Computed values

PET-OMAD-S (machine-learned potential) run on In2BiAs [I-42d] finished: Hill shear modulus = 17.99 GPa, E_VRH = 47.16 GPa, elastic stiffness c11 = 57.06 GPa, elastic stiffness c12 = 34.57 GPa, elastic stiffness c13 = 33.90 GPa, elastic stiffness c33 = 55.40 GPa
SevenNet-l3i5 (machine-learned potential) run on Hf2PdCu2 [I4/mmm] finished: Hill shear modulus = 30.24 GPa, E_VRH = 85.17 GPa, elastic stiffness c11 = 166.7 GPa, elastic stiffness c12 = 141.7 GPa, elastic stiffness c13 = 144.5 GPa, elastic stiffness c33 = 214.7 GPa
LDA run on Se5S3 [P1] (remark: doubtful: it relaxed to a cell whose proportions differ from the given one's by over 8%) finished: Hill shear modulus = 8.90 GPa, E_VRH = 23.18 GPa, highest Γ-point phonon frequency of the simulation cell = 400.6 cm⁻¹, isotropic Poisson ratio (VRH) = 0.303
GGA-PBEsol run on RhPS [P213] finished: Hill shear modulus = 114.3 GPa, E_VRH = 284.5 GPa, elastic stiffness c11 = 398.4 GPa, elastic stiffness c12 = 78.88 GPa, elastic stiffness c44 = 91.16 GPa
PET-OMAD-S (machine-learned potential) run on Ta2WMoP4 [P3m1] finished: Hill shear modulus = 115.9 GPa, E_VRH = 293.9 GPa, elastic stiffness c11 = 284.4 GPa, elastic stiffness c12 = 127.7 GPa, elastic stiffness c13 = 182.3 GPa, elastic stiffness c33 = 407.6 GPa
PET-OMat-S (machine-learned potential) run on Cs3NbO2S2 [Imm2] finished: Hill shear modulus = 8.20 GPa, E_VRH = 19.70 GPa, isotropic Poisson ratio (VRH) = 0.202, longitudinal wave speed c_L in a polycrystal = 2.623 km/s, transverse acoustic velocity v_T in polycrystalline form = 1.603 km/s, Debye temperature Θ_D from the average sound velocity = 156.4 K
PET-MAD-S 1.6 (machine-learned potential) run on Fr2ZnCdI6 [P-3m1] finished: Hill shear modulus = 5.63 GPa, E_VRH = 14.79 GPa, elastic stiffness c11 = 26.62 GPa, elastic stiffness c12 = 9.00 GPa, elastic stiffness c13 = 3.89 GPa, elastic stiffness c33 = 32.79 GPa
GGA-PBEsol run on InGa2SbAs2 [Imm2] finished: Hill shear modulus = 30.70 GPa, E_VRH = 78.15 GPa, isotropic Poisson ratio (VRH) = 0.273, H_V (empirical estimate) = 4.636 GPa, longitudinal wave speed c_L in a polycrystal = 4.220 km/s, transverse acoustic velocity v_T in polycrystalline form = 2.359 km/s
MACE-MPA-0+D3(BJ) (machine-learned potential) run on Sn5GeAs6 [Cm] finished: Hill shear modulus = 17.03 GPa, E_VRH = 44.10 GPa, highest Γ-point phonon frequency of the simulation cell = 242.2 cm⁻¹, ΔE_mix vs. C2/m GeAs and C2/m SnAs = 7.669 meV per atom, isotropic Poisson ratio (VRH) = 0.295
PET-OMat-S (machine-learned potential) run on CdHgZn2Te4 [Cm] finished: Hill shear modulus = 16.72 GPa, E_VRH = 43.66 GPa, isotropic Poisson ratio (VRH) = 0.305, longitudinal wave speed c_L in a polycrystal = 3.152 km/s, transverse acoustic velocity v_T in polycrystalline form = 1.668 km/s, Debye temperature Θ_D from the average sound velocity = 173.2 K
SevenNet-0 (machine-learned potential) run on Cu2GaBiO6 [R3] finished: Hill shear modulus = 32.56 GPa, E_VRH = 90.41 GPa, elastic stiffness c11 = 203.2 GPa, elastic stiffness c12 = 136.3 GPa, elastic stiffness c13 = 96.10 GPa, elastic stiffness c33 = 170.5 GPa
PET-OMAD-S+D3(BJ) (machine-learned potential) run on InGa5BAs7 [R3m] finished: Hill shear modulus = 35.51 GPa, E_VRH = 91.62 GPa, elastic stiffness c11 = 122.3 GPa, elastic stiffness c12 = 48.46 GPa, elastic stiffness c13 = 40.33 GPa, elastic stiffness c33 = 153.3 GPa